First-principles data

Task: estimate the DFT-LDA result for a sheet of ScAlCl6 [R3] (1 layer).
Answer: cleavage energy E_cl 0.2 J m-2

Task: estimate the rVV10 result for a sheet of UB2O6 [C2] (2 layers).
Answer: cleavage energy E_cl 0.4 J m-2

Q: What does rev-vdW-DF2 give for a 2D form of orthorhombic WVS4 [Pmma] (2-layer)?
A: The cleavage energy E_cl is 0.4 J m-2.

Task: estimate the rVV10 result for a 2D form of orthorhombic CuBi [Pmma] (layer count 1).
Answer: cleavage energy E_cl 0.5 J m-2